Simulation summary

## Al2BaO8Si2 (P-3, trigonal)
r2SCAN+rVV10 results
magnetic moment: 0.0 μB/atom

## YZr3N4 (Cmmm), (201) surface
DFT-r2SCAN results
surface energy per unit area: 1.5 J/m²

## InMo3Te3 (indium molybdenum telluride) (P63/m, hexagonal)
r2SCAN+rVV10 results
ρ: 7.35 g/cm3
E_compound − E_competing phases: -9 meV/atom
cohesive energy: 4.30 eV per atom

## Ca-Rh-Bi compound CaRhBi2 (Cmcm, orthorhombic)
r2SCAN+rVV10 results
modulus of rigidity (G): 20 GPa
modulus of elasticity in tension: 55 GPa

## Mn2Fe3Ge (manganese iron germanide) (I41/amd, tetragonal)
DFT-r2SCAN results
incompressibility: 131 GPa

## La-Cu-In compound La3Cu3In (Cmcm, orthorhombic)
DFT-r2SCAN results
magnetic moment: 0.0 μB/atom

## PtS2 (platinum sulfide) (R-3m, rhombohedral)
r2SCAN+D4 results
magnetic moment: 0.0 μB/atom

## C2H6O2Se (C2/c)
r2SCAN+rVV10 results
magnetic moment: 0.0 μB/atom

## V2MnSi6 (vanadium manganese silicide) (C222, orthorhombic)
DFT-r2SCAN results
ρ: 4.96 g/cm3
E_compound − E_competing phases: 22 meV/atom
cohesive energy: 4.88 eV per atom
N(E_F): 0.24 per eV per atom

## Li-Rh-Cu compound Li2RhCu (Pmmm, orthorhombic)
r2SCAN+rVV10 results
formation enthalpy: -0.1 eV per atom

## YRhZn2 (Cmcm)
DFT-r2SCAN results
modulus of rigidity (G): 27 GPa
modulus of elasticity in tension: 73 GPa

## Ir2SnSb (P-6m2)
r2SCAN+rVV10 results
formation enthalpy: -0.3 eV per atom

## Ge3TeSe2 (P3m1)
HSEsol results
formation enthalpy: -0.1 eV per atom

## VRu4Si3 (vanadium ruthenium silicide) (P4/mmm, tetragonal)
DFT-r2SCAN results
volume per atom: 13 Å³ per atom

## Mg4S6Si (11-1) (Cc, monoclinic)
DFT-r2SCAN results
surface energy per unit area: 0.5 J/m²

## SrRhGa6 (P4/mmm), (001) surface, slab: large
DFT-r2SCAN results
r²SCAN adsorption energy of O: -0.50 eV
adsorption energy of CO calculated with the r²SCAN functional: -0.61 eV
atomic oxygen adsorption energy minus CO adsorption energy from the r²SCAN meta-GGA: 0.105 eV